| compound | space group | method | formation energy per atom [eV per atom] |
|---|---|---|---|
| La$_{2}$Al$_{3}$Sn | Pmm2, orthorhombic | SevenNet-0 (machine-learned potential) | -0.57 |